First-principles data

Calculations on CuNi2Te4S2 (Cm, No. 8) with HISS+SOC (remark: doubtful: it includes the strain energy of another functional's geometry) yield a ΔH_mix relative to Ni2CuTe6 (C2/m) and Ni2CuS6 (C2/m) of 79.04 meV atom⁻¹. Calculations on CuNi2Te2S4 (Cm, No. 8) with HSE06+D3(BJ) (remark: doubtful: the cell and its end members may not have kept one structure) yield a ΔH_mix relative to Ni2CuTe6 (C2/m) and Ni2CuS6 (C2/m) of 66.11 meV atom⁻¹.